Computed values

Within r2SCAN meta-GGA, LaSc₂Ag₂Sn₂ in R-3m is found to have a theoretical bandgap of 0.0 eV.

K₂CaNpTe₄ in P2/m was studied in r2SCAN+rVV10, where its theoretical bandgap equals 0.8 eV.